Simulation summary

| Crystal | Symmetry | System | Theory | Remark | Result |
|---|---|---|---|---|---|
| PtAl2 | Fm-3m | Zn migration by the vacancy mechanism, on Al's site, paired with a vacancy of Al, rich limits set by the pure elements or spontaneous vacancies, ignoring other compounds | RPBE on r2SCAN geometries | the same calculation in r2SCAN missed its lab check; diffusion in real samples may be far faster | E<sub>a</sub> for diffusion, equilibrium c<sub>v</sub>, Pt-rich 1.67 eV; E<sub>a</sub> for diffusion, equilibrium c<sub>v</sub>, Al-rich 2.99 eV |
| monoclinic HfO<sub>2</sub> | - | Al<sub>Hf</sub>–In<sub>Hf</sub> center, charge -1, spin 1/2, about C1 symmetry, nucleus: Hf with 7 O at 2.07 to 2.21 Å, 3.13 Å from the atom with the most spin | PBEsol on HSE06 geometries | this charge is never the stable one; the isotropic part lacks core polarization | isotropic component of the ¹⁷⁷Hf hyperfine tensor -7.48 MHz; dipolar ¹⁷⁷Hf hyperfine coupling constant T (A∥ = a<sub>iso</sub> + 2T) -0.29 MHz |
| anatase TiO2 | I41/amd | vanadium (V, which isn't a vacancy) on Ti's site, charge 0, spin 1/2, about Cs symmetry, nucleus: O with 1 V at 1.77 Å and 2 Ti at 2.05 to 2.07 Å, 1.77 Å from the atom with the most spin | PBEsol on HSE06 geometries | - | ¹⁷O isotropic hyperfine coupling constant 4.55 MHz; ¹⁷O dipolar hyperfine coupling T (A∥ = a<sub>iso</sub> + 2T) 1.13 MHz; ¹⁷O quadrupole coupling constant -1.31 MHz; site spin magnetisation (Voronoi-cell integration) -0.027 electrons |
| Ru | No. 194 | (0001) cleavage through a layer of substitutional Rh on Ru sites, Rh areal density 3.95 nm⁻², i.e. 1 per 4 in-plane primitive cells, uncharged cell, interlayer spacing 2.13 Å at the cut | r2SCAN meta-GGA | - | tensile stress across the cleavage plane when rigidly opened by 0.25 Å 31.7 GPa; tensile stress across the cleavage plane when rigidly opened by 0.45 Å 37.9 GPa; tensile stress across the cleavage plane when rigidly opened by 0.52 Å 38.2 GPa; tensile stress across the cleavage plane when rigidly opened by 0.65 Å 37.4 GPa; tensile stress across the cleavage plane when rigidly opened by 0.9 Å 33.0 GPa; tensile stress across the cleavage plane when rigidly opened by 1.4 Å 20.8 GPa |
| non-crystalline Al<sub>2</sub>O<sub>3</sub> bearing 7.2 fluorine atoms per nm² | - | etch step *AlF2 + *O + HF(g) + H2O(g) → *AlF2-F + *O-H + H2O(g), where F is shared with Al (HF splitting its H-F bond over AlF2 and O, with H2O as the proton's relay), initial bond lengths of the site's one Al: Al–F 1.65 and 1.72 Å, Al–O 1.79 and 1.82 Å, 1.11 nm² surface cell | RPBE//r2SCAN+rVV10 | not checked against measurements; a higher saddle may lie on the way; one patch of a glass that a learned potential made; one site of one small amorphous model; other bonds change too; the barrier may be largely the molecule's release from another site; the molecule first splits at other atoms; the saddle covers only a later part of the step; the saddle covers only part of the step; the surface is metastable, as it has a lower form | ΔE‡_rev (from an intermediate) 0.41 eV |
| aqueous cleavage of the Si-O bond of Si(OSi(OH)3)F2-OSi(OH)3 (a cluster model of SiO2) by HF2⁻ | - | 3 additional explicit water molecules, 1 M etchant, associative mechanism | ωB97M-V/SMD//B3LYP-D4 | this method missed its lab check | gas-phase electronic energy term in the Gibbs free energy barrier ΔG‡ at 25 °C 62.4 kJ/mol; continuum solvation contribution to ΔG‡ at 25 °C -42.6 kJ/mol; ZPE correction to the activation free energy at 25 °C 1.9 kJ/mol; thermal contribution to the activation enthalpy (excluding zero-point energy) at 25 °C -4.5 kJ/mol; entropic contribution (−TΔS‡) to the Gibbs free energy of activation at 25 °C 10.0 kJ/mol |
| HF-assisted H<sub>2</sub>O<sub>2</sub> oxidation of the Si-Si bond of the Si model cluster Si(SiH<sub>3</sub>)<sub>3</sub>-SiH<sub>3</sub> in aqueous solution | - | stepwise oxidation mechanism, with 3 additional explicit waters, etchant as a preformed complex at 1 M | PBE0-D3(BJ)/SMD//B3LYP-D4 | this method missed its lab check | Gibbs free energy of activation ΔG‡ at 25 °C for the greatest climb from the reactants or any previously reached minimum 115.2 kJ/mol; common logarithm of the transition-state theory (TST) rate per bond per second with 1 molar pre-associated etchant at 25 °C -7.4 |
| intermediate in the gas-phase ligand-exchange reaction RhH<sub>2</sub>F<sub>4</sub> + AlH<sub>3</sub> → RhH<sub>3</sub>F<sub>3</sub> + AlH<sub>2</sub>F | - | quartet, whose only reacting bonds are the old Rh-F and the new Al-F | PBE0-D3(BJ)//ωB97X-D3(BJ) | not checked against measurements; a species has a lower, rearranged form; a species is a high-lying quartet, not what would really form | ΔH_298 with respect to the isolated reactants -177.5 kJ/mol |